Task: estimate the r2SCAN+U result for LiMnFeO3 in Cm.
Answer: B0 95 GPa

Q: What does r2SCAN+rVV10 give for K5AgO2S in P4/mmm?
A: The B0 is 29 GPa.

Q: What does r²SCAN give for Be3As2 in Ia-3?
A: The B0 is 84 GPa.

Task: estimate the r²SCAN result for La3Ir3O11 in Pn-3.
Answer: B0 161 GPa

Task: estimate the r²SCAN result for Hf20Zr6CoC27 in Fm-3m.
Answer: B0 240 GPa

Task: estimate the r²SCAN result for BeCN2 in Pnma.
Answer: B0 107 GPa

Q: What does r2SCAN+U give for Cr2MoO6 in Pbcn?
A: The B0 is 184 GPa.

Task: estimate the r2SCAN+rVV10 result for Cu2Mn4WTe8 in P-42m.
Answer: B0 21 GPa

Q: What does r2SCAN+U give for DyVO3 in Pnma?
A: The B0 is 205 GPa.

Q: What does r²SCAN give for Mg2MoCr3C2 in P63/mmc?
A: The B0 is 100 GPa.

Q: What does r2SCAN+rVV10 give for CaBiO(PO4) in P-1?
A: The B0 is 61 GPa.

Measurements on MgF2 (Pbcn) find a bulk modulus of 69 GPa (α-PbO2 type).
Q: What does r²SCAN give for MgF2 in Pbcn?
A: The B0 is 102 GPa.

Task: estimate the r2SCAN+rVV10 result for Zn4In2AsPTe4 in Pmm2.
Answer: B0 56 GPa

Task: estimate the r²SCAN result for ScTh2PN2S in R3m.
Answer: B0 117 GPa

Task: estimate the r²SCAN result for Cr2Mn4GeSiC2 in Amm2.
Answer: B0 139 GPa

Task: estimate the r²SCAN result for Mg4VO5 in I4/m.
Answer: B0 172 GPa